First-principles data

Within r2SCAN+rVV10 with HSE06 band edges, P63/mmc Co(0001) on Fm-3m SrF2(111) (remark: this method failed a lab check: a barrier's change between two metals on one substrate) is found to have an electron barrier of 2.99 eV and a hole barrier of 6.09 eV.
the interface between a-Si0.7Ba0.3O1.7 and GaN was studied in r2SCAN with hybrid band edges (remark: a learned potential made the glass), where its hole barrier equals 1.634 eV.
P-3m1 La2O3(0001) on Fm-3m PbSe(111) was studied in r2SCAN+rVV10, where its work of separation equals 0.25 J/m², its shortest distance across equals 2.81 Å and its interface dipole equals -0.25 eV.
Within r2SCAN+rVV10, the Ia-3 Dy2O3 (110)/R-3m MgCN2 (11-20) interface is found to have a work of separation of 1.24 J/m², a shortest distance across of 1.93 Å and an interface dipole of -0.58 eV.
amorphous La0.8Mg0.2O1.02N0.25 on GaN was studied in r2SCAN with hybrid band edges (remark: a learned potential made the glass), where its hole barrier equals -0.615 eV.
Within r2SCAN+rVV10, the P-4m2 AlInP2 (100) [zincblende (110)]/I-42d AgInS2 (110) interface is found to have a work of separation of 1.71 J/m², a shortest distance across of 2.28 Å and an interface dipole of 0.00 eV.
Sb3Ta on amorphous Al2O3 was studied in r²SCAN (remark: a learned potential made the glass), where its work function of the parted electrode equals 4.486 eV and its unrelaxed work of separation equals 0.208 J/m².
Within r2SCAN+rVV10, the Cmcm ZrGe2 (010)/Pnma Sb2Se3 (100) interface is found to have a shortest distance across of 2.66 Å and an interface dipole of -1.16 eV.
Within r²SCAN, C in place of Si at the interface of C49-TiSi2(010) on Si(001) (1.69×10¹⁴ per cm²) (remark: another sort of site lies lower; a lone dopant may differ; an idealized interface; this method failed its lab check) is found to have an electron barrier of 0.41 eV and a hole barrier of 0.37 eV.
the R-3m NaN3 (01-12)/Pnna BiTaO4 (010) interface was studied in r2SCAN+rVV10, where its work of separation equals 0.30 J/m², its shortest distance across equals 2.61 Å and its interface dipole equals 0.28 eV.
F-43m GaP (100) deposited on F-43m ZnS (100), fit 2 was studied in r2SCAN+rVV10 with dielectric-dependent hybrid r2SCAN band edges, where its valence offset (film less substrate) equals 0.95 eV. As measured, the interface of ZnS with GaP has a valence band offset of 0.83 eV (GaP's edge is the higher).
Within r2SCAN with HSE06 band edges, PtTe2 on α-Ga2O3(0001) (remark: this method failed its lab check) is found to have an electron barrier of 2.43 eV and a hole barrier of 2.20 eV.